Calculated properties

When EuRh2Si2 (I4/mmm) is calculated with r²SCAN, the heat of formation is -1.1 eV per atom.
When Ca2C (Fm-3m, #225) is calculated with r²SCAN, the heat of formation is 0.2 eV per atom.
When OsUPN (P4/nmm, #129) is calculated with r²SCAN, the heat of formation is -1.1 eV per atom.
We ran r²SCAN on FeCaAs2 (P21/m, #11) and found that its heat of formation is -0.7 eV per atom.
We ran PBE+U on Li2Mn3O7 (C2/m) and found that its heat of formation is -1.9 eV per atom.
When W3Sr2K2O12 (C2, #5) is calculated with r²SCAN, the heat of formation is -2.6 eV per atom.
When W5LuB4 (Pmmm, #47) is calculated with r²SCAN, the heat of formation is -0.4 eV per atom.
When GaCuNiLi (F-43m, #216) is calculated with r²SCAN, the heat of formation is -0.2 eV per atom.
In experiments on Na2SiO3 (Cmc21), the formation enthalpy is -1518.8 kJ/mol (298 K). We ran r²SCAN on sodium metasilicate (Cmc21, #36) (spin polarization neglected) and found that its heat of formation is -2.6 eV per atom.
When AuCsIBr2 (I4/mmm, #139) is calculated with r2SCAN+rVV10, the heat of formation is -0.9 eV per atom.
When CuAgTlO4 (C2/c, #15) is calculated with r²SCAN, the heat of formation is -0.5 eV per atom.
When Sr2Sm2Zr3F22 (C2/m) is calculated with PBE0, the heat of formation is -4.1 eV per atom.
We ran r²SCAN on IrPtCs2O6 (P-3m1, #164) and found that its heat of formation is -1.1 eV per atom.
We ran r²SCAN on zb-chromium arsenide and found that its heat of formation is 0.0 eV per atom.
When K4PtAu2 (I-42d) is calculated with r²SCAN, the heat of formation is -0.2 eV per atom.
When InCdNi4 (F-43m, #216) is calculated with r²SCAN, the heat of formation is 0.0 eV per atom.